Formula	System	Method	Remark	Result
amorphous Al2O3 on amorphous InGaZnO4	O vacancy with added N (charge +5; 1.8 Å into the amorphous Al2O3 from the interface; nearest its centre are N at 0.0 Å, O at 1.2 Å and O at 1.2 Å) in a stack	PBEsol on HSE06 geometries	atoms' shifts narrowly missed their lab check; one small model of the interface; includes a wider rearrangement of the stack; an unsure alignment; atoms move off their sites	initial-state O 1s binding-energy shift caused by the defect (one atom 3.0 Å from the defect's centre) 0.25 eV; initial-state O 1s binding-energy shift caused by the defect (one atom 3.1 Å from the defect's centre) 0.43 eV; initial-state O 1s binding-energy shift caused by the defect (one atom 3.2 Å from the defect's centre) 1.19 eV; initial-state O 1s binding-energy shift caused by the defect (one atom 3.3 Å from the defect's centre, the 3rd highest in value of 3 sorts there) 0.62 eV; initial-state O 1s binding-energy shift caused by the defect (one atom 3.3 Å from the defect's centre, the 2nd highest in value of 3 sorts there) 1.00 eV; initial-state O 1s binding-energy shift caused by the defect (one atom 3.3 Å from the defect's centre, the highest in value of 3 sorts there) 1.68 eV
monoclinic HfO2(001) on amorphous SiO2	O vacancy (charge +1; spin moment 1 μB; 0.8 Å into the monoclinic HfO2 from the interface; nearest its centre are Hf at 1.9 Å, Hf at 2.2 Å and O at 2.4 Å) in a stack	PBEsol on HSE06 geometries	atoms' shifts narrowly missed their lab check; one small model of the interface	initial-state O 1s binding-energy shift caused by the defect (one atom 3.1 Å from the defect's centre, the lower in value of 2 sorts there) 0.27 eV; initial-state O 1s binding-energy shift caused by the defect (one atom 3.1 Å from the defect's centre, the higher in value of 2 sorts there) 0.39 eV; initial-state O 1s binding-energy shift caused by the defect (one atom 3.2 Å from the defect's centre) 0.39 eV; initial-state Hf 4f binding-energy shift caused by the defect (one atom 3.5 Å from the defect's centre) 0.19 eV; initial-state O 1s binding-energy shift caused by the defect (one atom 3.6 Å from the defect's centre, the lower in value of 2 sorts there) 0.21 eV; initial-state O 1s binding-energy shift caused by the defect (one atom 3.6 Å from the defect's centre, the higher in value of 2 sorts there) 0.31 eV
amorphous HfO2 on amorphous In3GaZn2O8	interstitial O (charge 0; 2.8 Å into the amorphous HfO2 from the interface; nearest its centre are O at 0.0 Å, Hf at 2.1 Å and Hf at 2.2 Å) in a stack	PBEsol on HSE06 geometries	atoms' shifts narrowly missed their lab check; one small model of the interface; includes a wider rearrangement of the stack; atoms move off their sites	initial-state O 1s binding-energy shift caused by the defect (one atom 2.8 Å from the defect's centre) -0.04 eV; initial-state O 1s binding-energy shift caused by the defect (one atom 2.9 Å from the defect's centre) -0.01 eV; initial-state Hf 4f binding-energy shift caused by the defect (one atom 2.9 Å from the defect's centre) -0.11 eV; initial-state O 1s binding-energy shift caused by the defect (one atom 3.0 Å from the defect's centre) 0.00 eV; initial-state O 1s binding-energy shift caused by the defect (one atom 3.3 Å from the defect's centre) -0.02 eV; initial-state O 1s binding-energy shift caused by the defect (mean over 2 atoms 3.4 Å from the defect's centre) 0.03 eV
bilayer of a-Al2O3 on top of a-In3GaZn2O8	O vacancy with added NH (charge +6; 0.6 Å into the amorphous In3GaZn2O8 from the interface; nearest its centre are H at 0.5 Å, N at 0.5 Å and O at 1.6 Å) in a stack	PBEsol on HSE06 geometries	atoms' shifts narrowly missed their lab check; one small model of the interface; includes a wider rearrangement of the stack; an unsure alignment; atoms move off their sites; the passivant doesn't stay bonded at the defect	initial-state O 1s binding-energy shift caused by the defect (one atom 3.0 Å from the defect's centre) 1.12 eV; initial-state Zn 2p binding-energy shift caused by the defect (one atom 3.1 Å from the defect's centre) 1.44 eV; initial-state O 1s binding-energy shift caused by the defect (one atom 3.1 Å from the defect's centre, the lower in value of 2 sorts there) 0.64 eV; initial-state O 1s binding-energy shift caused by the defect (one atom 3.1 Å from the defect's centre, the higher in value of 2 sorts there) 0.97 eV; initial-state Al 2p binding-energy shift caused by the defect (one atom 3.2 Å from the defect's centre) 1.67 eV; initial-state O 1s binding-energy shift caused by the defect (one atom 3.3 Å from the defect's centre) 0.35 eV